Simulation summary

At the HISS level, Cl interstitial in an amorphous Ga-Zn mixed oxide (Ga:Zn = 1:1 by moles of metal) (at a site where it rests at charge -1 as a chloride ion, with Cl bonded to Zn at 2.49 Å, Zn at 2.54 Å, Zn at 2.54 Å, Zn at 2.66 Å, Fermi level at the conduction band minimum, against ½Cl2) (remark: a learned potential made the glass; not checked against measurements; one site in one model; includes a lasting rearrangement of the glass) shows a formation energy of the defect in the -1 charge state of -1.33 eV.
At the RPBE//rev-vdW-DF2 level, CH3N(CH3)CH2CH adspecies on the Si termination of CoSi2(111) (remark: the same calculation in rev-vdW-DF2 missed its lab check) shows a ΔEf (vs. CH4(g), NH3(g), H2(g)) of 4.52 eV.
At the DD-PBE0 level, O-site F in amorphous In-Ga mixed oxide ([In]:[Ga] = 1:1) (at an O site originally bonded to Ga at 1.84 Å, Ga at 1.85 Å, In at 2.18 Å, Fermi level at the conduction band minimum, against ½F2 and ½O2) (remark: a learned potential made the glass; not checked against measurements; one site in one model) shows a formation energy of the defect in the +1 charge state of 0.12 eV and a formation energy of the defect in the -1 charge state of 1.21 eV.
According to HISS, O-site N in amorphous In-Zn mixed oxide ([In]:[Zn] = 1:1) (at an O site originally bonded to Zn at 1.86 Å, Zn at 1.88 Å, In at 2.07 Å, Fermi level at the conduction band minimum, against ½N2 and ½O2) (remark: a learned potential made the glass; not checked against measurements, and a related check on crystals missed; a single hole may be bound too weakly; one site in one model) has a formation energy of the defect in the 0 charge state of 4.40 eV.
According to rev-vdW-DF2, CC(O)O adsorbed on Mo(321) (remark: this method missed its lab check) has a ΔEf (vs. CH4(g), H2O(g), H2(g)) of 0.85 eV.
At the rev-vdW-DF2 level, SiH2N(C(CH3)(NCH(CH3)2))(CH(CH3)2) adsorbed on Ni/Si-terminated NiSi(111) (remark: this method missed its lab check) shows a formation energy referenced to gas-phase CH4, NH3, SiH4 and H2 of 4.29 eV.
At the r2SCAN level, the fluorine-on-oxygen substitutional defect in amorphous indium-gallium-zinc oxide (In:Ga:Zn molar ratio of 3:1:2) (at an O site originally bonded to Zn at 1.98 Å, Ga at 2.01 Å, In at 2.08 Å, In at 2.18 Å, Fermi level at the conduction band minimum, against ½F2 and ½O2) (remark: a learned potential made the glass; not checked against measurements; one site in one model; may include the glass's own relaxation; in a larger cell the conduction band may take its electrons) shows a formation energy of the defect in the -1 charge state of 0.65 eV.
At the DD-PBE0 level, substitutional F at the O site in low-density amorphous InGaZnO4 (ρ = 5.24 g/cm³) (at an O site originally bonded to Ga at 1.81 Å, Ga at 1.85 Å, Zn at 2.01 Å, Fermi level at the conduction band minimum, against ½F2 and ½O2) (remark: a learned potential made the glass; not checked against measurements; one site in one model; may include the glass's own relaxation) shows a formation energy of the defect in the +1 charge state of 0.25 eV.
At the HSE06 level, interstitial H near the a-Al2O3/a-SiO2 interface (1.5 Å into the amorphous SiO2 from interface 2, bonded to 1 O at charge +1, bonded to 1 Al at charge -1, Fermi level at the VBM of amorphous Al2O3, against H2 molecules) (remark: one site in one model; its depth differs with its charge; not checked against measurements) shows a formation energy, charge state -1 of 4.21 eV.
At the DD-PBE0 level, O interstitial in an amorphous Ga-Zn mixed oxide (Ga:Zn = 2:1 by moles of metal) (at a site where it rests at charge 0 as a peroxide ion, with O bonded to Ga at 1.94 Å, Ga at 1.96 Å, and O bonded to Ga at 1.89 Å, Zn at 2.33 Å, Fermi level at the conduction band minimum, against ½O2) (remark: a learned potential made the glass; not checked against measurements, and a related check on crystals missed; one site in one model) shows a formation energy of the defect in the 0 charge state of 0.94 eV and a formation energy of the defect in the -2 charge state of -3.60 eV.
At the HISS level, the nitrogen-on-oxygen substitutional defect in amorphous indium-gallium-zinc oxide (In:Ga:Zn molar ratio of 1:2:1) (at an O site originally bonded to Zn at 1.99 Å, In at 2.16 Å, Ga at 2.18 Å, In at 2.23 Å, Fermi level at the conduction band minimum, against ½N2 and ½O2) (remark: a learned potential made the glass; not checked against measurements, and a related check on crystals missed; a single hole may be bound too weakly; one site in one model) shows a formation energy of the defect in the 0 charge state of 4.65 eV.
At the RPBE//rev-vdW-DF2 level, IrO(CH2CHCHCH2) on Ir(111) (remark: the same calculation in rev-vdW-DF2 missed its lab check) shows a formation energy w.r.t. Ir(s) + CH4(g) + H2O(g) + H2(g) of 5.94 eV.
At the rev-vdW-DF2 level, SiICH2CHCH2 adsorbed on the Co/Si termination of CoSi(100) (remark: this method missed its lab check) shows a formation energy referenced to gas-phase CH4, SiH4, HI and H2 of -0.42 eV.
According to r2SCAN+rVV10//rev-vdW-DF2, flake-C10 adsorbed on Ru(0001) (flake-C10: two fused rings of six bare carbon atoms) (remark: the same calculation in rev-vdW-DF2 missed its lab check) has a formation energy relative to CH4(g) and H2(g) of 17.96 eV.
According to RPBE//rev-vdW-DF2, MoI2 adsorbed on Si-terminated Mo3Si(110) (remark: the same calculation in rev-vdW-DF2 missed its lab check) has a formation energy relative to Mo(s), HI(g) and H2(g) of -1.99 eV.
According to DD-PBE0, an O vacancy holding one H in amorphous In-Ga oxide (In:Ga = 3:1) (mean over sites, Fermi level at the conduction band minimum, against ½O2 and ½H2) (remark: a learned potential made the glass; not checked against measurements; some of its traps are shallow in r2SCAN, and may ionise in a larger cell) has a formation energy of the defect in the -1 charge state of 4.63 eV.
According to r2SCAN, one added water molecule (whole or as two hydroxyls) in amorphous Ga-Zn oxide (Ga:Zn = 5:1) (at a site beside a void where it rests at charge 0 as two hydroxyls, with O bonded to Ga at 1.93 Å, Ga at 2.10 Å, and O bonded to Ga at 1.90 Å, Ga at 1.97 Å, Fermi level at the conduction band minimum, against water vapour) (remark: a learned potential made the glass; not checked against measurements, and a related check on crystals missed; without dispersion; one site in one model) has a formation energy of the defect in the 0 charge state of -0.16 eV.
At the HISS level, interstitial F in amorphous In2O3 (at a site where it rests at charge -1 as a fluoride ion, with F bonded to In at 2.23 Å, In at 2.40 Å, In at 2.41 Å, In at 2.58 Å, Fermi level at the conduction band minimum, against ½F2) (remark: a learned potential made the glass; not checked against measurements; one site in one model) shows a formation energy of the defect in the -1 charge state of -4.16 eV.
According to HSE06 (relaxed in HSE06), F interstitial in amorphous In-Ga-Zn-O (In:Ga:Zn = 10:1:1) (at a site where it rests at charge -1 as a fluoride ion, with F bonded to In at 2.24 Å, Zn at 2.40 Å, In at 2.51 Å, In at 2.64 Å, Fermi level at the conduction band minimum, against ½F2) (remark: a learned potential made the glass; not checked against measurements; one site in one model) has a formation energy of the defect in the -1 charge state of -3.17 eV.
At the HISS level, an interstitial N2 in amorphous InGaZnO_x (In:Ga:Zn = 1:1:2) (at a site beside a void where it rests at charge 0 as an N2 molecule, with N bonded to no metal, and N bonded to no metal, Fermi level at the conduction band minimum, against N2 gas) (remark: a learned potential made the glass; not checked against measurements; without dispersion; one site in one model) shows a formation energy of the defect in the 0 charge state of 0.46 eV.
According to r2SCAN+rVV10//rev-vdW-DF2, Ta(cyclo[CCHCHCHCH])(CO)4 adsorbed on Si-terminated TaSi2(10-12) (remark: the same calculation in rev-vdW-DF2 missed its lab check; the surface itself rearranges) has a formation energy w.r.t. Ta(s) + CH4(g) + H2O(g) + H2(g) of 13.27 eV.
At the rev-vdW-DF2 level, Al(Me-amd)I adsorbed on Al-terminated θ-CuAl2(001) (Me-amd: N,N'-dimethylacetamidinate) (remark: this method missed its lab check) shows a ΔE_form, energy zero set by solid Al and CH4, NH3, HI and H2 gases of 0.70 eV.
According to optB88-vdW//rev-vdW-DF2, Ir(CH3)F5 adsorbed on the Al/Ir termination of IrAl(110) (remark: the same calculation in rev-vdW-DF2 missed its lab check) has a formation energy w.r.t. Ir(s) + CH4(g) + HF(g) + H2(g) of 1.33 eV.
At the HISS level, O-site N in amorphous In-Zn mixed oxide ([In]:[Zn] = 5:1) (at an O site originally bonded to Zn at 2.07 Å, In at 2.16 Å, In at 2.19 Å, In at 2.33 Å, Fermi level at the conduction band minimum, against ½N2 and ½O2) (remark: a learned potential made the glass; not checked against measurements, and a related check on crystals missed; one site in one model; includes a lasting rearrangement of the glass) shows a formation energy of the defect in the +1 charge state of 5.62 eV.
According to HSE06, substitutional C on the Si site near the SiO2/4H-SiC(1-100) interface (5.5 Å into the 4H-SiC from interface 1, at a site bonded to 4 C, Fermi level at the VBM of 4H-SiC, against graphite and Si) (remark: one site in one model; not checked against measurements) has a formation energy, charge state 0 of 3.79 eV.
According to optB88-vdW//rev-vdW-DF2, CH3CH2C(O)CCHCHCH on Co(0001) (remark: the same calculation in rev-vdW-DF2 missed its lab check) has a ΔEf (vs. CH4(g), H2O(g), H2(g)) of 6.28 eV.
According to r2SCAN+rVV10//rev-vdW-DF2, SiH2Cl on Si-terminated C54-TiSi2(111) (remark: the same calculation in rev-vdW-DF2 missed its lab check) has a ΔEf (vs. SiH4(g), HCl(g), H2(g)) of -1.34 eV.
At the r2SCAN level, interstitial hydrogen near the interface between amorphous Al2O3 and bixbyite In2O3(001) (7.3 Å into the bixbyite In2O3 from interface 1, bonded to 1 O at charge +1, bonded to 2 In at charge -1, Fermi level at the VBM of bixbyite In2O3, against H2 molecules) (remark: one site in one model; not checked against measurements) shows a formation energy, charge state 0 of 2.45 eV and a formation energy, charge state -1 of 4.07 eV.
According to RPBE//rev-vdW-DF2, H/Rh(111) (EtCp precoverage 1.9 nm⁻²) (1.57 nm² cell) (remark: the same calculation in rev-vdW-DF2 missed its lab check on clean surfaces) has a formation energy referenced to gas-phase H2 of -0.31 eV.
At the optB88-vdW//rev-vdW-DF2 level, AlHBr adspecies on the Al termination of Al3Ta(110) (remark: the same calculation in rev-vdW-DF2 missed its lab check) shows a formation energy relative to Al(s) and HBr(g) of -1.83 eV.
At the rev-vdW-DF2 level, CH3CO adsorbed on the Al/Co termination of CoAl(110) (remark: this method missed its lab check) shows a ΔEf (vs. CH4(g), H2O(g), H2(g)) of 1.17 eV.
At the r2SCAN+rVV10//rev-vdW-DF2 level, HfCp adsorbed on Hf/N-terminated HfN(100) (remark: the same calculation in rev-vdW-DF2 missed its lab check; the program warned about an electronic state) shows a formation energy relative to Hf(s), CH4(g) and H2(g) of 5.63 eV.